Computed values

transition-state theory on rev-vdW-DF2//r2SCAN+rVV10 (no better than guessing on published processes) gives the initial uptake of (ethylcyclopentadienyl)(pyrrolyl)ruthenium after the inhibitor acetylacetone (enol) (100 Pa; a full layer wherever it stays) on bare Ru(0001) surface relative to amorphous SiO2 with 4.1 OH nm⁻² (precursor supplied at 10 Pa) (remark: this method missed its lab check on sticking probabilities; first steps on ideal surfaces, not a film's selectivity; one patch of a glass that a learned potential made; the limits are for a further step that takes 1 s or no time; the slab has a lower form; this approach missed its lab check on selectivity; uptake on Ru(0001) is rough; uptake on SiO2 is rough) a lower limit of log10 of the uptake rate on Ru(0001) over that on SiO2 (150 °C) of -19.1 and a upper limit of log10 of the uptake rate on Ru(0001) over that on SiO2 (150 °C) of -12.2.